DFT results

Calculations on Y on Ca's site in CaF2 (space group Fm-3m) (in its lowest form at each charge) with DD-r²SCAN (remark: not checked against measurements) yield a ΔV_rel (q = +1, E_F = E_V) of 0.0 Å^3, a relaxation volume of the defect with charge +1, electron chemical potential at the CBM of 11.3 Å^3, a ∂E^f/∂ε_biax, (001) plane, tensile ε > 0, q = +1, E_F = VBM of 0 meV/% and a strain derivative of the defect formation energy under uniaxial tension along [110], charge state +1, Fermi level at the VBM of 0 meV/%. With PBEsol ΔSCF on r²SCAN+rVV10 geometries, we obtain for a C atom (bonded to H, N and C; one of 2 alike) of intact adsorbed pyridine on adsorbate-free Al(111) (at a coverage of 0.91/nm²) (remark: not checked against measurements) a core-level C 1s binding-energy shift (relative to C bonded to H, N and C in gaseous pyridine, after adding the adsorbate-free surface's work function) of -1.94 eV. With r²SCAN+rVV10//rev-vdW-DF2, we obtain for an adlayer of Cp on N-terminated ε-TaN(10-11) (lateral cell area: 1.12 nm²) (remark: not checked against measurements; lies above a mixture of thinner and denser layers in rev-vdW-DF2) an E_form per adsorbate (mean, 2.7 nm⁻², reference states CH4(g), H2(g)) of 4.48 eV. Calculations on gaseous IrH(chd)⁺ (doublet, cation of: (1,3-cyclohexadiene)hydridoiridium) with ωB97X-D3(BJ) yield a Hirshfeld charge of the iridium atom of 0.45 e, a Hirshfeld charge on the terminal H atom bonded to the central Ir of -0.01 e, a Hirshfeld charge on the 1,3-cyclohexadiene ligand of 0.56 e, a Hirshfeld spin on Ir of 0.78, a Hirshfeld spin population on the terminal H atom bonded to the central Ir of 0.10 and a Hirshfeld spin population on the 1,3-cyclohexadiene ligand of 0.12. With optB88-vdW//rev-vdW-DF2, we obtain for WO2Cl2* + H* → WO2Cl* + HCl* on Si-terminated tetragonal WSi2(112) (remark: this method puts whole depositions too far uphill) a reaction energy E_rxn, non-interacting separate adsorbates of 1.11 eV. Calculations on bis(cyclopentadienyl)ruthenium adsorbed on a-TiO2 with an OH site density of 4.1 sites/nm² (slab cell with a surface area of 1.46 nm²) with transition-state theory on rev-vdW-DF2//r²SCAN+rVV10 (remark: not checked against measurements; one patch of a glass that a learned potential made) yield an Arrhenius activation energy for molecular desorption (250 °C) of 0.81 eV, a log10(k_des/s⁻¹) for molecular desorption at 150 °C of 6.7, a log10(k_des/s⁻¹) for molecular desorption at 250 °C of 8.6, a log10(k_des/s⁻¹) for molecular desorption at 350 °C of 9.8 and a log10(k_des/s⁻¹) for molecular desorption at 450 °C of 10.7. With optB88-vdW//rev-vdW-DF2, we obtain for the Al(CH2CHCH2)Cl adsorbate on the Al/Ir-terminated IrAl(110) facet (remark: the same calculation in rev-vdW-DF2 missed its lab check) a formation energy relative to Al(s), CH4(g), HCl(g) and H2(g) of -0.64 eV. Calculations on the gas-phase dissociative ionization e⁻ + SiMe2(NCO) → SiMe2 + NCO⁺ + 2 e⁻ with ωB97M-V//ωB97X-D3(BJ) (remark: not checked against measurements) yield a reaction threshold energy from thermochemistry at 0 K of 15.61 eV. Calculations on a freestanding HfO2 membrane with (100) faces and 8 cation layers, derived from the tetragonal P42/nmc polymorph (indexed with a = 3.6 Å, b = 3.6 Å, c = 5.2 Å, slab cell relaxed in plane, per-area values normalized to the as-cut area, no adsorbates) with r²SCAN+rVV10 (remark: not checked against measurements; the film left that phase as it relaxed, and what it became depends on the search) yield a surface excess energy per unit area relative to the parent crystal, averaged over both sides of 1.147 J m-2, an excess energy over the monoclinic bulk crystal (space group P21/c) of 456.8 meV per cation and a size of the vacuum-level shift from one face to the other of 0.00 eV. Calculations on the (V_Ga + H_i) complex in gallium(III) nitride (charge 0, spin 1, about Cs symmetry, nucleus: Ga with 4 N at 1.88 to 1.99 Å, 3.29 Å from the atom with the most spin, mean of 2 alike) with DD-PBE0 on HSE06 geometries (remark: the isotropic part lacks core polarization) yield a Fermi contact term for ⁶⁹Ga of -10.9 MHz and a b(⁶⁹Ga) (axial hf term, A∥ = a + 2b) of -0.31 MHz. With r²SCAN+rVV10, we obtain for an unsupported 6-cation-layer (101) slab cleaved from ferroelectric o-ZrO2 (Pca21) (polar axis along c, 1×2 supercell, 1 O²⁻ transferred from the negative to the positive surface per 74 Å²) (remark: the same calculation in HSE06 missed its lab check; the k-mesh can miss a band edge) an ionisation potential from the bulk valence band maximum at the positively polarised face of 6.86 eV and a depth of the bulk valence band maximum below the vacuum level of the negative polar face of 6.57 eV. Calculations on NO adsorbed on PtSi(011) with Si termination (axes b < a < c) (lateral cell area: 1.58 nm²) with RPBE//rev-vdW-DF2 (remark: not checked against measurements; the surface itself rearranges) yield a mean adsorption energy (per adsorbate, negative for favorable adsorption) at a surface density of 5.7 nm⁻² of -0.69 eV and a mean adsorption energy (per adsorbate, negative for favorable adsorption) at a surface density of 6.3 nm⁻² of -0.64 eV. With scalar-relativistic CCSD(T), we obtain for a free pair of neutral oxygen atoms (lowest electronic state found, head-on collision, vs. center-of-mass energy) (remark: not checked against measurements; the basis may hold a barely bound electron too tightly) a r_min(E = 30 eV) of 0.726 Å. Calculations on the W vacancy at the unstable stacking fault for 1/2[11-1](112) slip in cubic wolfram (space group Im-3m) with PBEsol on r²SCAN geometries (remark: not checked against measurements; may be too low, as whole planes slid) yield an E_seg at the site nearest the fault plane, negative for binding of -1.963 eV. Calculations on the reaction Mo(CO)3* → Mo(CO)3(g) at the added Mo atom (originally bonded to 4 Mo) on Mo(110) with a single adatom (A = 1.75 nm² per surface cell) with rev-vdW-DF2//r²SCAN+rVV10 (remark: not checked against measurements; a state may be metastable; a structure isn't fully relaxed) yield a desorption energy (E_des) of the etch product of 6.37 eV. Calculations on the aqueous conversion of [SiO2F2]²⁻ (tetrahedral, singlet) to [SiF2(OH)4]²⁻ (octahedral, singlet) (water gained or lost referenced to the liquid) with r²SCAN-D4/SMD//B3LYP-D4 with no outer waters (remark: not checked against measurements) yield a ΔG° at 25 °C of 4.1 kJ/mol. Calculations on a gain peak (mostly the scissor of NH2 bonded to Hf and Si) in the infrared difference spectrum (after less before, reacting groups only, field normal to the surface, 20 cm-1 line width) of the step N-HfCl3* + NH3 → N-HfCl2(NH2)* + HCl (earlier: HfCl4 binds at N-H and loses Cl as HCl) on β-Si3N4(0001) with 6.0 NH2/nm² and 6.0 NH/nm² (A_cell = 1.5 nm²) with r²SCAN+rVV10 (remark: such values missed their lab check in r2SCAN+rVV10; the product may have lower forms) yield a vibrational frequency in the harmonic approximation of 1528 cm^-1. Calculations on an O atom (bonded to 3 Ga; 2.99 Å from the defect) at interstitial H (charge +1; as a hydroxyl; nearest metals Ga at 2.4 Å, Ga at 2.5 Å, Ga at 2.8 Å, Ga at 3.3 Å and Ga at 3.3 Å) in Ga2O3 in the amorphous phase with r²SCAN (remark: such values missed their lab check; a learned potential made the glass; includes a lasting rearrangement of the glass) yield a ¹⁷O C_Q of 5.87 MHz and an asymmetry parameter η of the electric field gradient tensor of 0.54. Calculations on the reaction Si-H* + ZnEt2 → Si-ZnEt* + C2H6 (ligand exchange on a hydrogen-ended surface) on Si0.5Ge0.5(100)(2×1)-H with all dimer atoms singly H-terminated (lateral cell area of 1.22 nm²) with transition-state theory on ωB97M-V//r²SCAN+rVV10 with a CCSD(T) cluster correction (remark: not checked against measurements; one random arrangement of the alloy) yield a lg(k/s⁻¹), adsorbed state → TS, at 100 °C of -8.2, a lg(k/s⁻¹), adsorbed state → TS, at 200 °C of -3.7, a lg(k/s⁻¹), adsorbed state → TS, at 300 °C of -0.8 and a lg(k/s⁻¹), adsorbed state → TS, at 400 °C of 1.2. Calculations on the bond scission of adsorbed SiH2CH3 that gives SiHCH3* and H* on ruthenium (0001) with optB88-vdW//rev-vdW-DF2 (remark: the same calculation in rev-vdW-DF2 missed its lab check; a bond is so stretched that an adsorbate may be little more than its pieces) yield a forward activation barrier from the adsorbed reactant of 0.15 eV. Calculations on the reaction Ge2H6 → GeH2(GeH3)* + H* (opening one of the surface's Si-Si bonds) on Cl-terminated Si(100)-(2×1), one Cl per surface dimer atom (slab cell with a surface area of 1.18 nm²) with rev-vdW-DF2//r²SCAN+rVV10 (remark: not checked against measurements) yield an adsorbed-product state energy with respect to the isolated reactants of 0.52 eV. Calculations on the (F_C + V_Si) complex in 4H-carborundum (at the hexagonal C site and the quasi-cubic Si site, total magnetic moment 0 μB (charge -1) and 1 μB (charge -2), metastable state of charge -2) with r²SCAN (remark: a lower electronic state was found; such energies were too low in their lab check) yield a vertical defect-to-conduction-band transition energy, initial charge -2 of 0.92 eV and a vertical emission energy for radiative hole capture at charge state -2 of 1.69 eV. Calculations on the tetragonal (P42/nmc) phase of ZrO2 doped with Ga on 6.25% of cation sites, with 1.56% of the O sites vacant for charge compensation (polar-phase (001) in-plane lattice, ε_∥ = 0%, this phase in its lowest-energy epitaxial orientation, single quasirandom Zr30Ga2O63 supercell) with r²SCAN (remark: not checked against measurements) yield a mean electronic dielectric constant of 4.96. Calculations on a C atom (in a molecule with no bond to the surface; bonded to 2 C and Si) of intact adsorbed SiPh(OMe)3 on α-cristobalite SiO2(101) with 4.9 Q³ silanols/nm² (at a coverage of 0.61/nm²) with r²SCAN+rVV10 yield a C–C bond length of 1.40 Å, a C-Si bond distance of 1.85 Å and a z coordinate relative to the highest non-hydrogen atom of the slab without adsorbate of 3.9 Å.